DFT results

Task: estimate the r2SCAN meta-GGA result for Ca₂TaNbO₄F₂ [#6].
Answer: density 5.93 g/cm³, energy above competing phases 27 meV/atom and cohesive energy 6.47 eV/atom

Q: What does r2SCAN meta-GGA give for Sr₂AgZn₂V₃O₁₂ [#142]?
A: The density is 4.94 g/cm³ and the cohesive energy is 5.33 eV/atom.